First-principles data

## Hf3TaFe7Be (P3m1)
r²SCAN results
largest atomic magnetic moment: 2.56 μ_B
volume magnetization μ_0M: 0.00 T
magnitude of the spin polarization at the Fermi level: 0.0 %
lowest energy among non-FM spin configurations, referenced to FM: -18 meV per magnetic atom

## Mn3Fe3SiP2 (P-62m)
GGA-PBE results
largest atomic magnetic moment: 2.85 μ_B
volume magnetization μ_0M: 1.42 T
magnitude of the spin polarization at the Fermi level: 12 %
lowest energy among non-FM spin configurations, referenced to FM: 4 meV per magnetic atom

## YMnCo (I41md)
r²SCAN results
largest atomic magnetic moment: 3.11 μ_B
volume magnetization μ_0M: 0.00 T
magnitude of the spin polarization at the Fermi level: 0.0 %
lowest energy among non-FM spin configurations, referenced to FM: -76 meV per magnetic atom

## KMnFeAs2 (I-4m2)
r²SCAN results
largest atomic magnetic moment: 3.58 μ_B
volume magnetization μ_0M: 0.00 T
magnitude of the spin polarization at the Fermi level: 70 %
lowest energy among non-FM spin configurations, referenced to FM: -374 meV per magnetic atom

## InCrBr3 (C2/c)
r2SCAN+rVV10 results
largest atomic magnetic moment: 3.48 μ_B
volume magnetization μ_0M: 0.00 T
lowest energy among non-FM spin configurations, referenced to FM: -34 meV per magnetic atom

## NaLuMnSc2F12 (P3)
r²SCAN results
remark: the magnetic order is undecided
largest atomic magnetic moment: 4.38 μ_B
volume magnetization μ_0M: 0.31 T
lowest energy among non-FM spin configurations, referenced to FM: 0.0 meV per magnetic atom

## Co2NiGa (I-4m2)
GGA-PBE results
largest atomic magnetic moment: 1.51 μ_B
volume magnetization μ_0M: 0.70 T
magnitude of the spin polarization at the Fermi level: 64 %
lowest energy among non-FM spin configurations, referenced to FM: 80 meV per magnetic atom

## Mn3O4 (I41/amd)
HSE results
largest atomic magnetic moment: 4.05 μ_B
volume magnetization μ_0M: 0.00 T
lowest energy among non-FM spin configurations, referenced to FM: -63 meV per magnetic atom
measured: ordered moment 3.64 μB (hausmannite, for Mn, 4.7 K, octahedral B site), saturation magnetisation 0.274 T (body-centred tetragonal, 0 K)